Computed values

We ran DFT (r2SCAN) on La6FeIn2 [I4/mmm] and found that its distance between the nearest lanthanum and iron atoms is 2.51 angstrom and its distance between the nearest lanthanum and indium atoms is 3.67 angstrom.

When IrLa5Sn2 [Pbam] is calculated with DFT (r2SCAN), the distance between the nearest lanthanum and iridium atoms is 2.73 angstrom and the distance between the nearest lanthanum and tin atoms is 3.32 angstrom.

When CuF7KZr [Cmcm] is calculated with DFT (r2SCAN), the distance between the nearest copper and fluorine atoms is 1.86 angstrom, the distance between the nearest zirconium and fluorine atoms is 2.01 angstrom and the distance between the nearest potassium and fluorine atoms is 2.68 angstrom.

When AgF6NiRb [P312] is calculated with r2SCAN+U, the distance between the nearest nickel and fluorine atoms is 2.00 angstrom, the distance between the nearest silver and fluorine atoms is 2.09 angstrom and the distance between the nearest rubidium and fluorine atoms is 2.80 angstrom.

We ran r2SCAN+U on F7O5V4 [P1] and found that its distance between the nearest vanadium and oxygen atoms is 1.63 angstrom and its distance between the nearest vanadium and fluorine atoms is 1.90 angstrom.

When MoNi2Rh [Pmmn] is calculated with DFT (r2SCAN), the d_NN(Ni–Ni) is 2.54 angstrom, the distance between the nearest molybdenum and nickel atoms is 2.57 angstrom and the distance between the nearest nickel and rhodium atoms is 2.57 angstrom.

When As2Ce2O2OsRh [P-4m2] is calculated with DFT (r2SCAN), the distance between the nearest cerium and oxygen atoms is 2.36 angstrom, the distance between the nearest osmium and arsenic atoms is 2.43 angstrom and the distance between the nearest rhodium and arsenic atoms is 2.43 angstrom.

When C12H6F2N2O4Zn [Fdd2] is calculated with r2SCAN+rVV10, the distance between the nearest carbon and hydrogen atoms is 1.08 angstrom, the distance between the nearest carbon and oxygen atoms is 1.25 angstrom, the distance between the nearest carbon and nitrogen atoms is 1.33 angstrom, the distance between the nearest carbon and fluorine atoms is 1.34 angstrom, the d_NN(C–C) is 1.38 angstrom and the distance between the nearest zinc and oxygen atoms is 2.02 angstrom.